{"formula": "amorphous SiO2 surface bearing 4.1 OH groups per nm²", "case": "trichloro(propyl)silane adsorbed, in-plane cell area 1.45 nm²", "xc": "ωB97M-V//r²SCAN+rVV10", "remark": "not checked against measurements; one patch of a glass that a learned potential made; the slab has a lower form", "molecular ΔE_ads (negative for binding) [eV]": -0.88}